Within r²SCAN+rVV10, the reaction O-Si(SiCl3)Cl2* + OH → O-Si(SiCl3)Cl(OH)* + Cl (ligand's substitution by a radical; following O-H* + Si2Cl6 → O-Si(SiCl3)Cl2* + HCl; the grafted Si is bonded to one O of the surface; SiCl3 = trichlorosilyl) on α-cristobalite SiO2(101) with a single-silanol density of 4.9 nm⁻² (1.63 nm² cell) is found to have a highest occupied level of the slab (before the step, relative to vacuum) of -7.78 eV, a lowest unoccupied level of the slab (before the step, relative to vacuum) of -1.76 eV and a change in the cell's outward dipole (at the transition state, from the surface before the step) of 0.07 e Å.